Computed values

When Zn at the Σ19 (331)[1-10] symmetric tilt grain boundary in fcc Cu (one solute atom per 1.11 nm²) is calculated with DFT (PBEsol) (remark: the same calculation in r2SCAN missed its lab check), the segregation energy from a substitutional site in bulk Cu (negative if bound) (most stable site) is -0.08 eV.